First-principles data

Task: estimate the GGA-PBE result for a sheet of Mg2Cd2I5Cl3 (+1% biaxial strain in its plane).
Answer: CBM depth below vacuum 3.9 eV

Q: What does GGA-PBEsol give for a sheet of AuCuO4Cl2?
A: The CBM depth below vacuum is 5.6 eV.

Q: What does GGA-PBEsol give for a nanosheet of tin zinc oxide Sn<sub>2</sub>ZnO<sub>3</sub> (+2% biaxial strain in its plane)?
A: The CBM depth below vacuum is 2.9 eV.

Task: estimate the HSE06 hybrid DFT result for a sheet of GaSbSeTe2 (remark: doubtful).
Answer: CBM depth below vacuum 4.8 eV

Task: estimate the GGA-PBE result for a nanosheet of chromic bromide.
Answer: CBM depth below vacuum 4.8 eV

Task: estimate the GGA-PBEsol result for a nanosheet of hafnium platinum selenide HfPt<sub>3</sub>Se<sub>8</sub> (+2.4% biaxial strain in its plane).
Answer: CBM depth below vacuum 4.7 eV

Q: What does r2SCAN meta-GGA give for a nanosheet of WAsBr (+0.5% biaxial strain in its plane) (remark: doubtful)?
A: The CBM depth below vacuum is 5.1 eV.

Task: estimate the GGA-PBEsol result for a nanosheet of indium(II) sulfide (+1.5% uniaxial strain in its plane, at right angles to a shortest lattice vector).
Answer: CBM depth below vacuum 4.5 eV